DFT results

rubidium chlorate (RbClO<sub>3</sub>) in R3m was studied in PBEsol (remark: without LO-TO splitting), where its highest phonon wavenumber at q = 0 (without LO–TO splitting) equals 927 cm-1.

sodium tetrahydridoborate (NaBH<sub>4</sub>) in P4<sub>2</sub>/nmc was studied in AM05, where its V/N equals 9 A^3/atom.